First-principles data

When h-BN monolayer, free-standing, with a 21.8° tilt grain boundary of 5- and 7-membered rings with like-atom B-B bonds, and one Ir atom (at the first-order saddle point of the penetration path) is calculated with r²SCAN+rVV10, the height above the sheet's mid-plane is 0.60 Å, the Bader charge of Ir is -0.31 e, the Hirshfeld moment of Ir is 0.61 μB, the net spin moment is 1 μB, the shortest Ir-N distance is 1.91 Å and the shortest Ir-B distance is 1.99 Å.
We ran r²SCAN-D4//ωB97X-D3(BJ) on electron-impact cracking of BCl2(PH3) gas to BCl2⁺ + PH3 + 2e⁻ (remark: not checked against measurements) and found that its thermochemical threshold energy at 0 K is 8.41 eV.
When the reaction Ru(tmm)(CO)3 → C7H5O3Ru* + H* (by C-H scission; Ru(tmm)(CO)3 = tricarbonyl(trimethylenemethane)ruthenium) at a full inhibitor layer of (dimethylamino)trimethylsilane (bound by SiMe3(NMe2) → SiC5H14N* + ½ H2; 2.0 per nm²), less one molecule per cell, on bare (0001) face of cobalt (surface cell area 1.47 nm²) is calculated with r²SCAN+rVV10 (remark: not checked against measurements; no path to this product was searched), the reaction energy (from the separated reactants to the adsorbed products) is -3.00 eV.
When aqueous [Pt(C2H8N2)(H2O)2]²⁺ (square planar, singlet, ligand bound by 2 amine N; ligand, in any protonation state: ethylenediamine) is calculated with ωB97M-V/SMD//B3LYP-D4 with no outer waters, the Wiberg bond order from Pt to the ligand's amine N is 0.52 and the Wiberg bond order from Pt to water is 0.29.
We ran r²SCAN-D4//ωB97X-D3(BJ) on the gas-phase dissociation AlH3(CO) → AlH3 + CO (remark: not checked against measurements) and found that its bond dissociation energy at 0 K is 0.56 eV.
When the reaction Ru(tmm)(CO)3 → Ru(tmm)(CO)2* + CO (Ru(tmm)(CO)3 = tricarbonyl(trimethylenemethane)ruthenium) at a full inhibitor layer of aniline (bound by aniline + OH* → C6H6N* + H2O; 4.5 per nm²) on OH-terminated amorphous Al2O3 (7.2 OH nm⁻²) (surface cell area 1.11 nm²) is calculated with optB88-vdW//r²SCAN+rVV10 (remark: not checked against measurements; a surface atom is drawn up, over an unknown barrier; from a constrained structure, not a true saddle; one patch of a glass that a learned potential made; the slab has a lower form), the transition-state energy (relative to the separated reactants) is 5.80 eV, the activation barrier (from the adsorbed state) is 6.42 eV and the shift of the transition-state energy by the inhibitor (inhibited less uninhibited surface, each at its best site) is 5.23 eV.
When a free-standing (010) film of 6 cation layers cut from polar orthorhombic (Pca21) HfO2 (polar axis c, with 1 × (3 O replaced by 2 N) on each face per 26 Å² cell) is calculated with r²SCAN+rVV10 (remark: not checked against measurements), the change from the bulk in the spacing between cation layers 1 and 2 (counted from the surface, mean of both faces) is -1.7 %, the change from the bulk in the spacing between cation layers 2 and 3 (counted from the surface, mean of both faces) is -0.6 % and the change from the bulk in the spacing between cation layers 3 and 4 (counted from the surface, mean of both faces) is 0.1 %.
When the decomposition of surface-bound AlHBr2 to surface-bound AlHBr and bromine adatom on Mo(110) is calculated with optB88-vdW//rev-vdW-DF2 (remark: this method puts whole depositions too far uphill; a bond is so stretched that an adsorbate may be little more than its pieces), the reaction energy (each species adsorbed separately) is -0.59 eV.
When CuSe2 (Pa-3) (r2SCAN structure) is calculated with r²SCAN+SOC + Boltzmann transport with a constant mean free path (remark: the same calculation in r2SCAN missed its lab check), the ordinary weak-field Hall coefficient at 295 K (negative if electron-like) is 2.06 ×10⁻¹⁰ m³/C.
When the decomposition of surface-bound CH3CH(CH3)CH2C(CH3)CH3 to surface-bound CH3CH(CH3)CHC(CH3)CH3 and hydrogen adatom on Ru(0001) is calculated with harmonic transition-state theory on r²SCAN+rVV10//rev-vdW-DF2 (remark: the same calculation in rev-vdW-DF2 missed its lab check on barriers), the log10 of the forward rate constant in s⁻¹ (200 °C) is 10.7, the log10 of the forward rate constant in s⁻¹ (300 °C) is 11.1, the log10 of the forward rate constant in s⁻¹ (400 °C) is 11.4 and the log10 of the backward rate constant in s⁻¹ (300 °C, per site at unit coverages) is 4.8.
We ran ωB97M-V//r²SCAN+rVV10 on trisilylamine adsorbed on Si0.5Ge0.5(100), with OH on each dimer's Si and H on its Ge, on alternate sides of the row (coverage 0.82 per nm², intact) (remark: not checked against measurements; one random arrangement of the alloy) and found that its adsorption energy (negative if bound) is -0.74 eV.
When one Ar atom on free-standing monolayer 1H-WS2 with two S vacancies, one in each face and as close as they can be is calculated with rev-vdW-DF2 on r²SCAN+rVV10 geometries (remark: r2SCAN+rVV10 missed its lab check on the few such cases measured; bonds of the sheet break open; new bonds form within the sheet; an electronic state is unsure; partly strain, at r2SCAN+rVV10's lattice constant), the energy relative to the free gas (at the transition state for passing through) is 7.68 eV and the barrier to pass through the sheet from its physisorption well is 7.83 eV.